SrRuSi3 (strontium ruthenium silicide) (I4mm) / MGGAC / N(E) within ~0.2 eV of EF: 0.428 states/eV per atom
Sc8Ta (I4/mmm), (001) surface, 4.5 Å film / HSE06 / N(E) within ~0.2 eV of EF: 1.035 states/eV per atom
Ca-Au-Zn compound CaAu3Zn3 (P63/m), (0001) slab, film thickness 10.5 Å / GGA-PBEsol (remark: doubtful) / N(E) within ~0.2 eV of EF: 0.339 states/eV per atom
(11-20)-oriented ordered Sn0.25Ge0.75 surface (R-3), film thickness 5.2 Å / r2SCAN+SOC / N(E) within ~0.2 eV of EF: 0.337 states/eV per atom